Computed values

According to r2SCAN, BaSrIrTaO6 (F-43m) has a shear elastic modulus of 91.6 GPa and an E of 237 GPa. At the r²SCAN+U level, BaCu$_{6}$K$_{4}$O$_{12}$ (#65) shows an E$_{form}$ of -1.21 eV/atom. At the r2SCAN level, the (151) facet of Ga$_{2}$W (#63) shows a WF of 4.60 eV. Measurements on ZrBeSi (P63/mmc) find a density of 4.95 g/cm³ (filled NiAs type, X-ray diffraction). According to r2SCAN, ZrBeSi (P63/mmc) has a ρ of 4.89 g cm⁻³, an energy above the convex hull of competing phases of -106 meV per atom, an E$_{coh}$ of 5.50 eV/atom and a DOS at the Fermi level of 0.14 per eV per atom. At the G₀W₀@r²SCAN level, β-B2O3 (Cmc21) shows a minimum vertical band gap from one-shot GW with spin-orbit coupling of 12.36 eV and a theoretical G₀W₀+SOC gap difference E$_{g}$(direct) − E$_{g}$(fundamental) of 0.27 eV. At the r2SCAN level, CoFe$_{3}$Sc$_{2}$ (#212) shows a bulk modulus B of 127 GPa. At the HSE06 level, Cd$_{6}$O$_{8}$Ti (#225) shows a theoretical minimum vertical gap between the valence and conduction bands of 1.67 eV, a ρ of 7.02 g cm⁻³ and an energy above the convex hull of competing phases of 39 meV per atom. At the r²SCAN+U+rVV10 level, Cr$_{3}$Fe$_{2}$O$_{12}$ (#148) shows a ρ of 3.09 g cm⁻³ and an energy above the convex hull of competing phases of 21 meV per atom.